DFT results

Compound & Space group & System & Theory & Calculated band-gap energy [eV] \\
\hline
TiZr & P-3m1 & (10-10) slab, 5.3 Å film & GGA-PBE & 0.00 \\